DFT results

BaCuTeF (P4/nmm) was studied in DFT (LDA), where its hole mass (harmonic mean over directions) equals 0.469 m_e.
Within DFT-HSE06, Ac2SH4 (R-3m) is found to have a formation energy of -1.1 eV/atom.
Within DFT-PBEsol, Mo2V3Nb2 (R-3m) is found to have a lowest optical phonon at the zone centre (negative if imaginary) of 152.7 cm⁻¹.
Within vdW-DF2, PbCd3Te4 (Pm-3m) is found to have a formation energy of -0.3 eV/atom.